Calculated properties

At the rev-vdW-DF2 level, the band of the Si-O stretch of OH bonded to Si (mixed with the bend of OH bonded to Si; motion of the slab's own bonds; 9 modes per cell) at the reacting site before the step O-SiMe3* + AlCl3 → O-AlCl2* + SiMe3Cl (earlier: SiMe3(NMe2) binds at O-H and loses NMe2 as HNMe2) on hydroxylated (101) face of α-cristobalite SiO$_{2}$ with 4.9 OH nm⁻² present as single silanols (lateral cell size 1.6 nm²) (remark: such values missed their lab check in r2SCAN+rVV10) shows a harmonic band position averaged over modes with intensities as weights of 898 cm⁻¹.
According to r²SCAN + transition-state theory with a kT/h prefactor, an O vacancy near the interface of SiO2 on the polar faces of 4H-SiC (3.1 Å into the amorphous SiO2 from interface 1, the Si face, (0001), of 4H-SiC against SiO2, total charge 0, reaction: Si-Si + HF → Si-F + H-Si) (remark: one path at one site in one model; not checked against measurements) has a log10 k$_{f}$ (k$_{f}$ in s⁻¹, ZPE-corrected) at 125 °C of 6.8, a log10 k$_{f}$ (k$_{f}$ in s⁻¹, ZPE-corrected) at 400 °C of 9.5, a log10 of the ZPE-corrected reverse rate constant in s⁻¹ at 125 °C of -17.3 and a log10 of the ZPE-corrected reverse rate constant in s⁻¹ at 400 °C of -4.7.